Relaxed structures from a DFT study of a free-standing (001) film of 10 cation layers cut from rutile (P42/mnm) SnO2; with 1 HF taken up on each face per 23 Å² cell

They can include metastable forms, forms that only their symmetry keeps from distorting, and reference structures, such as a clean host or a free molecule. Many lattices were held, and may come from another functional. Learned potentials proposed many of the starting structures, and made any amorphous part.

A film (2 F, 2 H, 20 O and 10 Sn atoms), relaxed in r2SCAN+rVV10:
34
Lattice="4.7479 0 0 0 4.7479 0 0 0 32" pbc="T T F"
F 0.324 4.513 6.998
H 1.621 1.625 7.967
O 1.277 1.413 8.847
O 3.222 3.261 8.76
Sn 4.662 4.578 8.865
O 3.79 0.886 10.39
Sn 2.408 2.395 10.353
O 0.919 3.8 10.43
Sn 0 0.014 12.013
O 1.456 1.46 11.962
O 3.31 3.293 11.998
O 3.823 0.929 13.601
Sn 2.368 2.377 13.578
O 0.928 3.838 13.6
Sn 4.745 0.003 15.201
O 1.447 1.459 15.184
O 3.295 3.299 15.185
O 3.823 0.926 16.797
Sn 2.374 2.378 16.78
O 0.923 3.833 16.799
Sn 0.002 0.006 18.404
O 1.443 1.466 18.383
O 3.294 3.307 18.382
O 3.811 0.928 19.984
Sn 2.369 2.392 19.969
O 0.915 3.841 20.021
Sn 4.711 0.033 21.628
O 1.456 1.433 21.561
O 3.328 3.273 21.588
Sn 2.468 2.227 23.119
O 1.074 3.78 23.132
O 3.89 0.891 23.222
H 0.747 4.006 24.016
F 2.135 2.245 25.002
